First-principles data

r2SCAN meta-GGA gives Cd_Al in rhombohedral AlF3 (remark: this charge state isn't settled) a closest cadmium–fluorine distance, charge state 0 of 2.01 Å, a displacement of Cd from the lattice site in charge state 0 of 0.00 Å, a closest cadmium–fluorine distance, charge state -1 of 2.14 Å and a displacement of Cd from the lattice site in charge state -1 of 0.00 Å.